Within DFT (PBEsol), Cu solute at the (11-23)[1-100] STGB in hcp Ru (1.21 solute atoms per nm²) (remark: the same calculation in r2SCAN missed its lab check) is found to have a segregation energy from its most stable site in bulk Ru (negative if bound) (most stable site) of -0.67 eV.